First-principles data

- amorphous Sc2O3, reaction Sc-O + HF → Sc-F + H-O of one molecule with one Sc-O bond, at one 2.11 Å bond picked for a low product, with the attacked Sc bonded to 6 O, and the leaving O to 4 Sc at angles of 101°, 104° and 113° to the bond, in the product: r2SCAN+rVV10 (remark: a learned potential made the glass; other bonds change too; the molecule falls apart with no barrier; the attacked bond doesn't fully break) Bader charge of the attacked Sc 2.11 e, Bader charge of the leaving O -1.40 e, Bader charge of the molecule's F -0.82 e, Bader charge of the transferred H 0.62 e